With evGW0@r2SCAN, we obtain for AuCl3 (P21/c) (+0.75% biaxial strain in the (001) plane) an absorption edge at α = 10 μm⁻¹ of 3.910 eV, a reflectance (589 nm) of 12.68 %, a 589 nm refractive index of 2.106, an extinction coefficient at 589 nm of 0.000, a 193 nm refractive index of 2.320 and an extinction coefficient at 193 nm of 1.515.

Calculations on cubic BaZrF6 (Fm-3m) (-2.25% (110) biaxial strain, out-of-plane dimension fixed) with HSE yield an absorption edge at α = 10 μm⁻¹ of 9.830 eV, a reflectance (589 nm) of 2.207 %, a 589 nm refractive index of 1.349, an extinction coefficient at 589 nm of 0.000, a 193 nm refractive index of 1.421 and an extinction coefficient at 193 nm of 0.000.